According to DFT-HSE06, Ru2MnMoTa2 (I4mm) (remark: doubtful: it includes the strain energy of another functional's geometry) has an excess enthalpy over a mechanical mixture of P4/mmm Ta3MnRu2 and P4/mmm Mo3MnRu2 of 103.2 meV atom⁻¹.